Simulation summary

compound; space group; case; method; result
CsNb₃₀C₁₇O₆; C2/m, no. 12; -; r2SCAN; "density ρ 7.01 g/cc; E_coh 7.28 eV/atom; density of states at the Fermi energy 0.296 per eV per atom"
Lu₅MgAl₅SiO₁₈; P2₁, no. 4; Hᵢ defect; r2SCAN; "H–host binding energy for a single guest atom -3.45 eV; excess volume of the cell with one added H atom over the pristine cell 5.8 Å3; M_tot(host cell + one H atom) − M_tot(host cell) 1 Bohr magnetons"
Hf₂Si₂SbAs; Pmma, no. 51; -; r2SCAN; enthalpy of formation -0.60 eV/atom
Hf5Ta2C6O2; R-3m; -; r2SCAN; mean atomic volume 12.1 A^3/atom